Calculated properties

According to rev-vdW-DF2, CH2C(C)C(CH2)CH2(a) → CH2CCH2(a) + CH2CC(a) at the Al-terminated RuAl(100) surface (remark: this method missed its lab check) has a forward activation barrier from the adsorbed reactant of 1.39 eV. At the optB88-vdW//rev-vdW-DF2 level, the reaction Ta(CH2)* → Ta* + CH2* on Al-terminated Al3Ta(110) (remark: the same calculation in rev-vdW-DF2 missed its lab check; the saddle has no imaginary mode on a rigid slab) shows a forward activation barrier from the adsorbed reactant of 1.51 eV. According to RPBE//rev-vdW-DF2, cyclo[CH(O)CH2CHCHCHCH2CH2CH]* → cyclo[CH2CH2CHCHCH2CHCHCH]* + O* on Cu(111) has a forward activation barrier from the adsorbed reactant of 0.83 eV. According to rev-vdW-DF2, the reaction cyclo[CH2CH2CHCHCH]* → CpH* + H* on Si-terminated PtSi(011) (axes b < a < c) (remark: this method missed its lab check) has a forward activation barrier from the adsorbed reactant of 0.98 eV. According to optB88-vdW//rev-vdW-DF2, the reaction CH3C(CH2)C(CH2)(CH3)O* → dmbd* + O* on Ru(0001) (dmbd: 2,3-dimethylbutadiene) (remark: the same calculation in rev-vdW-DF2 missed its lab check) has a forward activation barrier from the adsorbed reactant of 0.37 eV. At the r2SCAN+rVV10//rev-vdW-DF2 level, the decomposition of chemisorbed or physisorbed HCO to surface-bound CH and O on Al/Sc-terminated Al3Sc(111) (remark: the same calculation in rev-vdW-DF2 missed its lab check) shows a forward activation barrier from the adsorbed reactant of 0.17 eV. At the r2SCAN+rVV10//rev-vdW-DF2 level, the reaction NiCp2* → Ni(cyclo[CCHCHCHCH])(Cp)* + H* on Ni/Si-terminated NiSi(111) precovered with 2.6 H per nm² (1.54 nm² cell) (remark: the same calculation in rev-vdW-DF2 missed its lab check on clean surfaces' barriers) shows a forward activation barrier from the adsorbed reactant of 0.89 eV and a ΔETS relative to the clean surface (gas-phase reference for both) of 0.37 eV. According to rev-vdW-DF2, CF2* → CF* + F* on Rh(111) (remark: this method missed its lab check) has a forward activation barrier from the adsorbed reactant of 0.38 eV. According to r2SCAN+rVV10//rev-vdW-DF2, breakdown of Si(CH3)2(OH) already adsorbed on molybdenum (110) into Si(CH3)(OH)* and CH3* (remark: the same calculation in rev-vdW-DF2 missed its lab check) has a forward activation barrier from the adsorbed reactant of 0.52 eV. According to RPBE//rev-vdW-DF2, the reaction Ti(N(CH3)2)2Cl2* → Ti(N(CH3)2)Cl2* + N(CH3)2* on Si-terminated C54-TiSi2(111) (remark: the reactant is unbound in this method, so this means little) has a forward activation barrier from the adsorbed reactant of 0.22 eV. At the optB88-vdW//rev-vdW-DF2 level, the reaction MoO2* → MoO* + O* on Si-terminated tetragonal MoSi2(112) precovered with 12.1 O per nm² (1.24 nm² cell) (remark: the same calculation in rev-vdW-DF2 missed its lab check on clean surfaces' barriers; the surface itself rearranges; the layer rearranges into a higher form than its reference, and a lower one may exist; the layer has a lower arrangement that the search missed; may include a further rebuilding of the surface) shows a forward activation barrier from the adsorbed reactant of 1.20 eV. According to optB88-vdW//rev-vdW-DF2, the reaction TiCpCl3* → TiCpCl2* + Cl* on Al-terminated Al3Ti(110) (remark: the same calculation in rev-vdW-DF2 missed its lab check) has a forward activation barrier from the adsorbed reactant of 0.29 eV and a transition-state energy referenced to the vapor-phase reactant of -0.78 eV. According to r2SCAN+rVV10//rev-vdW-DF2, the SiCl2CH3_ads → CH3_ads + SiCl2_ads step on the Ru/Si-terminated surface of CsCl-type RuSi(110) (remark: the same calculation in rev-vdW-DF2 missed its lab check) has a forward activation barrier from the adsorbed reactant of 1.22 eV. At the r2SCAN+rVV10//rev-vdW-DF2 level, breakdown of CCHNC already adsorbed on nickel (111) into CHC* and CN* (remark: the same calculation in rev-vdW-DF2 missed its lab check) shows a forward activation barrier from the adsorbed reactant of 0.94 eV. According to RPBE//rev-vdW-DF2, the ligand dissociation step AlH2(acac)(ad) → AlH2(ad) + acac(ad) on the Al/Co-terminated (110) face of CoAl (acac: acetylacetonate) (remark: a much lower path may exist) has a forward activation barrier from the adsorbed reactant of 2.89 eV and a transition-state energy referenced to the vapor-phase reactant of 0.37 eV. According to RPBE//rev-vdW-DF2, CH3NH2* → CH2NH2* + H* on W(110) has a forward activation barrier from the adsorbed reactant of 0.89 eV and a transition-state energy referenced to the vapor-phase reactant of 0.13 eV.